Simulation summary

SCAN+rVV10 predicts that a neutral Si-on-Ni antisite in Ta2RuNiSi2 (R3m) (24-atom cell, from the pure elements) (remark: doubtful: it includes the strain energy of another functional's geometry) has a defect formation enthalpy ΔH_f of 4.10 eV.

HSE predicts that a tetragonal ScAuAg(100) slab (P4/nmm) (8.8 Å slab) has an average DOS within approximately ±0.2 eV of the Fermi level of 0.413 states/eV per atom.

GGA-PBEsol gives the point defect Vac_O⁰ (site 2 of 4) in triclinic MnVP₂O₈F₂ (P1̄) (periodic cell with 28 atoms) (remark: doubtful) a calculated width of the largest electronic gap close to E_F of 0.468 eV.

DFT-LDA gives trigonal VSnS₂Se₂ (P3̄m1) an average DOS within approximately ±0.4 eV of the Fermi level of 0.417 states/eV per atom, a spin polarization ratio near the Fermi energy of 23.44 % and a maximum site-projected spin moment of 0.746 Bohr magnetons.

r²SCAN-L gives Zn substituting for Mg (site 1 of 2) in Mg3In2Ge3N8 (P-4) (1 in 6) (remark: doubtful: it includes the strain energy of another functional's geometry) an energy of substitution of 1.55 eV.

SOGGA predicts that the point defect Oᵢ⁰ in orthorhombic SrAl₂S₄ (Cccm) (28-site supercell, all Δμ = 0 relative to the elemental phases) (remark: doubtful: it includes the strain energy of another functional's geometry) has a defect formation enthalpy ΔH_f of -1.21 eV.

GGA-PBEsol predicts that triclinic SrMg₅SeS₅ (P1) has a hole effective mass (harmonic mean over directions) of 0.538 m_0 and an enthalpy of mixing ΔH_mix from the C2/m end members SrMg₅Se₆ and SrMg₅S₆ of 6.155 meV/atom.

PET-MAD-S 1.6+D3(BJ) (machine-learned potential) gives monoclinic Cs₂Tl₃IBr₄ (Cm) a polycrystalline shear wave velocity of 0.822 km s⁻¹ and a Debye temperature from elastic constants of 79.57 K.

r²SCAN predicts that the point defect Y_In in B1 InP (1 of 16 replaced) has an average DOS within approximately ±0.4 eV of the Fermi level of 0.442 states/eV per atom.

HSE gives orthorhombic K₂AgAuS₂ (Amm2) a calculated electronic band gap of 1.66 eV.

r²SCAN predicts that the (001) surface of Y3Cu2Zn4 (C2/m) (15.1 Å film) has a surface energy σ of 1.06 J/m2.

r²SCAN predicts that tetragonal MnCoPt₂Pd₂Ni₁₀ (I4/mmm) has a magnetization M of 0.89 μ_B/atom.

HSE predicts that rhombohedral CsRb₂Ag₃AsP (R3m) has a formation energy per atom of -0.39 eV per atom.

BLYP gives a (0001) film of MgAg3 (about 7 Å thick, with Zn for the outermost Ag) (remark: doubtful) a WF of 3.12 eV.

r²SCAN predicts that triclinic ZrWTa₂C₄ (P1̄) has a mass per unit volume of 12.57 g cm⁻³, an average nearest-neighbor distance of 2.209 Å and a mean W–neighbor distance (6 nearest neighbors) of 2.234 Å.

GGA-PBEsol predicts that a (001) slab of Fe₂Pd₈Au (≈12-Å-thick layer with the outermost Pd substituted by Pt, indices in the ordered crystal's lattice basis) has a WF of 4.96 eV.

SevenNet-l3i5 (machine-learned potential) gives the point defect V_Ga⁰ in hexagonal ScHfPd₄Ga₂ (P6̄m2) (32-site supercell, all Δμ = 0 relative to the elemental phases) a defect formation enthalpy ΔH_f of 1.70 eV.

r²SCAN+D3(BJ) predicts that Mg substituting for Bi in Ca2Bi2Se5 (P-3m1) (1 in 8) has an energy of substitution of -0.93 eV.

r²SCAN gives the point defect S_N (site 1 of 4) in monoclinic GeSiN₂O (Pc) (1 of 16 replaced) a calculated width of the largest electronic gap close to E_F of 1.991 eV and a calculated gap between the highest occupied and lowest unoccupied levels of 0.624 eV.

HISS predicts that a monoclinic Ti₃C₂O(010) slab (C2/m) (4.5 Å slab) has an average DOS within approximately ±0.2 eV of the Fermi level of 0.215 states/eV per atom.

r²SCAN gives trigonal Mg₆IrPd₂ (P3̄m1) an average DOS within approximately ±0.4 eV of the Fermi level of 0.326 states/eV per atom.

r²SCAN gives As substituting for Bi in La3CoBi (I4/mcm) (1 in 6) an average DOS within approximately ±0.4 eV of the Fermi level of 0.687 states/eV per atom.

r²SCAN predicts that the point defect Ga_B in rhombohedral Ca₂IrB (R3m) (1 of 13 replaced) has an average DOS within approximately ±0.4 eV of the Fermi level of 0.534 states/eV per atom.

HSE gives a (100) film of Rb2NbO3F (about 10 Å thick, with Na for the outermost Rb) an ionization potential (IP) of 5.73 eV.

GGA-PBEsol gives V3InO6 (R3) a formation energy per atom of -2.11 eV per atom.

r²SCAN+SOC predicts that the point defect V_As⁰ (site 2 of 2) in rhombohedral Y₈As₄PSe₃ (R3̄m) (32-site supercell, all Δμ = 0 relative to the elemental phases) (remark: doubtful: it includes the strain energy of another functional's geometry) has a defect formation enthalpy ΔH_f of 4.37 eV.

r²SCAN gives monoclinic In₅S₇ (C2/m) a cell parameter a of 12.73 Å, a length of lattice vector b of 3.793 Å and a cell length c of 11.47 Å.

r²SCAN gives the (10-10) surface of YIrBi (P-62m) (13.1 Å film) an average DOS within approximately ±0.2 eV of the Fermi level of 0.532 states/eV per atom.

r²SCAN predicts that an orthorhombic Pt₆Ni₅Zn(001) slab (Immm) (5.7 Å slab) has an average DOS within approximately ±0.2 eV of the Fermi level of 1.091 states/eV per atom, a spin polarization ratio near the Fermi energy of -63.16 % and a maximum site-projected spin moment of 1.042 Bohr magnetons.

r²SCAN predicts that Mg substituting for Cu (6-fold site) in CuFeSe2 (P-42m) (1 in 8) (remark: doubtful) has a net spin magnetic moment per cell of 0.913 Bohr magnetons.

AM05 predicts that a neutral Al vacancy (next to 3 Al, 4 Pt and 3 Ru) in Ru3Pt4NiAl4 (Cm) (36-atom cell) has an average DOS within approximately ±0.4 eV of the Fermi level of 0.764 states/eV per atom.

LAK predicts that a monoclinic Mg₃S₂Se(010) slab (Cc) (6.1 Å slab) (remark: doubtful: it includes the strain energy of another functional's geometry) has a surface energy σ of 0.67 J/m2.